Calculated properties

Formula & Case & Method & Remark & Result \\
\hline
amorphous In-Zn oxide (In:Zn = 1:2) & In atom (bonded to 6 O; 2.53 Å from the defect) at interstitial H (charge -1; as a hydroxyl; nearest metals In at 2.5 Å, In at 2.6 Å, In at 2.8 Å, In at 2.9 Å and In at 3.3 Å) & LAK on r2SCAN geometries & such values missed their lab check, which had only other elements; a learned potential made the glass; metals trap two of the electrons, and in HSE06 such forms are almost never as stable as charge +1; includes a lasting rearrangement of the glass & QCC C_Q for In-115 228 MHz \\
amorphous In-Ga-O with In:Ga = 1:2 & In atom (bonded to 5 O; to 6 O without the defect; 3.95 Å from the defect) at interstitial H (charge +1; as a hydroxyl; nearest metals Ga at 2.2 Å, Ga at 2.4 Å, Ga at 2.7 Å, Ga at 2.7 Å and Ga at 2.8 Å) & DFT-r2SCAN & such values missed their lab check, which had only other elements; a learned potential made the glass; includes a lasting rearrangement of the glass & QCC C_Q for In-115 282 MHz; η_Q 0.29 \\
a-InGaZnO (In:Ga:Zn = 3:1:1) & In atom (bonded to 6 O; to 5 O without the defect; 2.70 Å from the defect) at interstitial H (charge -1; as a hydroxyl; nearest metals Zn at 2.5 Å, Ga at 2.7 Å, In at 2.7 Å, Zn at 2.7 Å and In at 2.9 Å) & HSE06 on r2SCAN geometries & such values missed their lab check, which had only other elements; a learned potential made the glass; it may ionize in a larger cell; metals trap two of the electrons, and in HSE06 such forms are almost never as stable as charge +1 & QCC C_Q for In-115 130 MHz \\
amorphous form of In2O3 & In atom (bonded to 6 O; 3.85 Å from the defect) at an O vacancy with one H 3.3 Å away (charge -1; as H on metal; the missing O was bonded to 3 In; the metals nearest to the vacant site are In at 1.4 Å, In at 1.9 Å, In at 2.3 Å, In at 3.1 Å and In at 3.8 Å) & LAK on r2SCAN geometries & such values missed their lab check, which had only other elements; a learned potential made the glass; metals trap two of the electrons, and in HSE06 such forms are almost never as stable as charge +1 & QCC C_Q for In-115 -287 MHz \\
amorphous In-Ga-Zn oxide (In:Ga:Zn = 10:1:1) & In atom (bonded to 5 O; 3.21 Å from the defect) at an O vacancy holding one H (charge +1; as H on metal; the missing O was bonded to 2 In and 1 Ga; nearest metals In at 1.8 Å, In at 2.2 Å, Ga at 2.8 Å, In at 3.2 Å and In at 3.6 Å) & LAK on r2SCAN geometries & such values missed their lab check, which had only other elements; a learned potential made the glass & QCC C_Q for In-115 -222 MHz \\
a-InGaZnO (In:Ga:Zn = 1:4:1) & In atom (bonded to 5 O; 3.48 Å from the defect) at an O vacancy holding one H (charge +1; as H on metal; the missing O was bonded to 1 In and 2 Ga; nearest metals Ga at 2.1 Å, In at 2.5 Å, Ga at 2.6 Å, Ga at 3.2 Å and Ga at 3.4 Å) & HSE06 on r2SCAN geometries & such values missed their lab check, which had only other elements; a learned potential made the glass & QCC C_Q for In-115 -167 MHz \\
amorphous In-Zn-O with In:Zn = 2:1 & In atom (bonded to 5 O; to 6 O without the defect; 2.48 Å from the defect) at an O vacancy holding one H (charge -1; as H on metal; the missing O was bonded to 3 In; nearest metals In at 1.7 Å, In at 2.3 Å, In at 2.5 Å, In at 3.0 Å and In at 3.0 Å) & LAK on r2SCAN geometries & such values missed their lab check, which had only other elements; a learned potential made the glass; the structure isn't a minimum in HSE06; it may ionize in a larger cell; metals trap two of the electrons, and in HSE06 such forms are almost never as stable as charge +1 & QCC C_Q for In-115 -299 MHz \\
amorphous In-Zn oxide (In:Zn = 5:1) & In atom (bonded to 5 O at 2.04 to 2.31 Å), defect-free, quenched sample 7 & HSE06 on r2SCAN geometries & such values missed their lab check, which had only other elements; a learned potential made the glass & QCC C_Q for In-115 -280 MHz \\
amorphous In-Ga oxide (In:Ga = 1:5) & In atom (bonded to 5 O; 3.56 Å from the defect) at an O vacancy (charge 0; the missing O was bonded to 1 In and 2 Ga; nearest metals Ga at 1.5 Å, In at 1.8 Å, Ga at 2.3 Å, Ga at 3.2 Å and Ga at 3.4 Å) & HSE06 on r2SCAN geometries & such values missed their lab check, which had only other elements; a learned potential made the glass & QCC C_Q for In-115 142 MHz \\
amorphous In-Ga-O with In:Ga = 2:1 & In atom (bonded to 6 O; 3.50 Å from the defect) at an O vacancy (charge +2; the missing O was bonded to 4 In; nearest metals In at 2.2 Å, In at 2.4 Å, In at 2.6 Å, In at 2.7 Å and In at 3.5 Å) & LAK on r2SCAN geometries & such values missed their lab check, which had only other elements; a learned potential made the glass; the sign means little, as η is near 1 & QCC C_Q for In-115 116 MHz \\
amorphous In-Ga-Zn oxide (In:Ga:Zn = 1:3:2) & In atom (bonded to 6 O; 3.98 Å from the defect) at interstitial H (charge -1; as H on metal; nearest metals Zn at 1.7 Å, Zn at 1.7 Å, Ga at 2.6 Å, Ga at 3.0 Å and Zn at 3.6 Å) & HSE06 on r2SCAN geometries & such values missed their lab check, which had only other elements; a learned potential made the glass; usually not the lowest form at this charge & QCC C_Q for In-115 284 MHz \\
a-InGaZnO (In:Ga:Zn = 4:1:1) & In atom (bonded to 4 O; to 5 O without the defect; 2.47 Å from the defect) at an O vacancy (charge 0; the missing O was bonded to 4 In; nearest metals In at 2.0 Å, In at 2.1 Å, In at 2.5 Å, In at 2.7 Å and Ga at 3.4 Å) & HSE06 on r2SCAN geometries & such values missed their lab check, which had only other elements; a learned potential made the glass & QCC C_Q for In-115 -277 MHz \\
a-InGaZnO (In:Ga:Zn = 2:1:2) & In atom (bonded to 6 O; 3.24 Å from the defect) at interstitial H (charge -1; as H on metal; nearest metals Zn at 1.7 Å, Zn at 1.8 Å, In at 3.0 Å, Ga at 3.0 Å and In at 3.2 Å) & HSE06 on r2SCAN geometries & such values missed their lab check, which had only other elements; a learned potential made the glass; usually not the lowest form at this charge & QCC C_Q for In-115 -204 MHz \\
amorphous In-Ga-O with In:Ga = 3:1 & In atom (neighbours O at 2.07, 2.12, 2.25, 2.25 and 2.35 Å; nearest metal Ga at 3.24 Å; 3.9 Å from the defect) at an O vacancy (charge +2; the missing O was bonded to 2 In and 1 Ga; nearest metals Ga at 2.0 Å, In at 2.5 Å, In at 3.0 Å, In at 3.2 Å and Ga at 3.4 Å) & HSE06 on r2SCAN geometries & such values missed their lab check, which had only other elements; a learned potential made the glass; includes a lasting rearrangement of the glass & QCC C_Q for In-115 -241 MHz; η_Q 0.41 \\
a-InGaZnO (In:Ga:Zn = 2:3:1) & In atom (bonded to 6 O at 2.07 to 2.43 Å), defect-free, quenched sample 6 & DFT-r2SCAN & such values missed their lab check, which had only other elements; a learned potential made the glass & QCC C_Q for In-115 -305 MHz; η_Q 0.24 \\
a-InGaZnO (In:Ga:Zn = 5:1:6) & In atom (bonded to 7 O; 3.86 Å from the defect) at interstitial H (charge +1; as a hydroxyl; nearest metals Zn at 2.2 Å, In at 2.5 Å, Zn at 2.5 Å, In at 2.5 Å and In at 2.6 Å) & HSE06 on r2SCAN geometries & such values missed their lab check, which had only other elements; a learned potential made the glass & QCC C_Q for In-115 140 MHz \\